Computed values

When the Au₂ScSi(110) surface in No. 63 (11.1 Å thick film) is calculated with DFT-r2SCAN, the work function is 4.80 eV.
We ran DFT-PBEsol on the AuBa₂Sr₆(111) surface in No. 225 (7.0 Å thick film) and found that its computed energy gap is 0.00 eV.
We ran r2SCAN+D3(BJ)-ATM on the Cu₂MgZn₄(0001) surface in No. 166 (18.5 Å thick film) and found that its specific surface energy is 1.39 J/m2.
We ran vdW-DF3-opt1 on Si_{C}⁰ (site 3 of 3) in C₃Mo₄Si in No. 25 (supercell of 32 atoms) and found that its density of states within about 0.4 eV of the Fermi energy is 0.381 states/eV per atom.